DFT results

| formula | symmetry | method | remark | energy of formation [eV/atom] |
|---|---|---|---|---|
| titanium nickel silicide (TiNi₂Si₆) | P3̄m1 | HSE06 | doubtful: it includes the strain energy of another functional's geometry | -0.34 |
| IrRh2Co5 | I4/mmm | MACE-MPA-0 (machine-learned potential) | - | 0.06 |
| sodium lithium zirconium oxide (Na₂Li₂ZrO₄) | C2/m | PBEsol | - | -2.37 |
| Ni₁₂AlAgCu₂ intermetallic | P1̄ | PBEsol | doubtful: it relaxed to a cell whose proportions differ from the given one's by over 8% | -0.02 |
| Ta4C2SbAs | P-6m2 | r2SCAN+SOC | doubtful: it includes the strain energy of another functional's geometry | -0.53 |
| HfScZr₆Sb₄P₄ | Cm | r2SCAN+SOC | doubtful: it includes the strain energy of another functional's geometry | -1.28 |
| CaCu₃PdZn₂ intermetallic | Fmm2 | PET-OMAD-S (machine-learned potential) | - | -0.25 |
| Fe₅Al₈ intermetallic | I4̄3m | r2SCAN+rVV10 | - | -0.19 |
| barium strontium gold oxide (BaSr₄Au₂O₈) | I4/mmm | PBEsol+D3(BJ) | doubtful: it includes the strain energy of another functional's geometry | -2.26 |
| Ta₂W₃S₈Se₂ | Cm | LDA | doubtful: it includes the strain energy of another functional's geometry | -1.01 |
| Mn3ReAu4Ga8 | Fmm2 | PBEsol | - | -0.08 |
| HgZnSSe | P2221 | PBEsol | - | -0.45 |
| Ga₄Al₄TeSe₃S₄ | P3m1 | PET-OMat-S+D3(BJ) (machine-learned potential) | - | -0.68 |
| SrAu₃Ga intermetallic | P4/nmm | PBEsol | - | -0.54 |
| silver mercury aluminum telluride (AgHg₂AlTe₄) | I4̄2m | PBEsol | - | -0.22 |
| In4S2SeTe3 | Imm2 | SOGGA | doubtful: it includes the strain energy of another functional's geometry | -0.21 |
| sodium silver iodide (Na₄AgI₅) | R3̄m | LDA | doubtful: it includes the strain energy of another functional's geometry | -1.39 |
| Rb₂BaCd₂Se₃S | Cm | r2SCAN | - | -1.35 |
| hafnium zirconium nitride (HfZr₄N) | P1̄ | PBEsol | doubtful: it relaxed to a cell whose proportions differ from the given one's by over 8% | -0.67 |
| lanthanum copper iridium germanide (LaCuIrGe₂) | I4̄m2 | BEEF-vdW | doubtful: it includes the strain energy of another functional's geometry | -0.56 |
| barium magnesium gold silicide (Ba₂MgAu₆Si) | R3̄m | r2SCAN+SOC | doubtful: it includes the strain energy of another functional's geometry | -0.59 |
| Y2NiGe | P21/m | PBEsol | - | -0.72 |
| Mg₂Ir₃Zn₆ intermetallic | C2/m | HSE06 | doubtful: it includes the strain energy of another functional's geometry | -0.29 |
| WCr | P4/nmm | HSE06 | doubtful: it includes the strain energy of another functional's geometry | 0.59 |